First-principles data

- Co (space group Fm-3m), (001) surface, 5.2 Å film: DFT-PBEsol E_surf 3.03 J m⁻² [experiment: Co (Fm-3m): mean surface energy = 2.282 J/m² (high temperature, near melting point)]
- MgHf2O5 (space group No. 63), (0 1 0) surface, t_film = 10.4 Å: DFT-PBEsol (remark: doubtful: it includes the strain energy of another functional's geometry) E_surf 1.77 J m⁻²